Calculated properties

[HSE] β-Si3N4, V_Si defect, charge 0, spin 1, about Cs symmetry, nucleus: N with 3 Si at 1.77 Å, 3.14 Å from the atom with the most spin: principal ¹⁴N hyperfine value (smallest in size) = 0.52 MHz, principal ¹⁴N hyperfine value (middle in size) = 0.83 MHz, principal ¹⁴N hyperfine value (largest in size) = 3.31 MHz, core-polarization part of the isotropic ¹⁴N hyperfine coupling = -0.87 MHz
[HSE] GaN, (O_N + V_Ga) complex, charge 0, spin 1, about Cs symmetry, nucleus: N with 3 Ga at 1.92 to 1.93 Å, with the most spin, mean of 2 alike (remark: the ground state is unsure): principal ¹⁴N hyperfine value (smallest in size) = -0.79 MHz, principal ¹⁴N hyperfine value (middle in size) = -0.93 MHz, principal ¹⁴N hyperfine value (largest in size) = 56.2 MHz, core-polarization part of the isotropic ¹⁴N hyperfine coupling = -19.4 MHz
[HSE] sinoite (Si2N2O), (N_O + H_i) complex, charge -1, spin 1/2, about Cs symmetry, nucleus: N with 1 H at 1.03 Å and 2 Si at 1.70 Å, part of the defect, 1.7 Å from the atom with the most spin (remark: this charge is never the stable one): principal ¹⁴N hyperfine value (smallest in size) = 107 MHz, principal ¹⁴N hyperfine value (middle in size) = 108 MHz, principal ¹⁴N hyperfine value (largest in size) = 108 MHz, core-polarization part of the isotropic ¹⁴N hyperfine coupling = 2.95 MHz